Na2SrS2 (P-3m1)
functional: HSE06
E_form: -1.62 eV atom⁻¹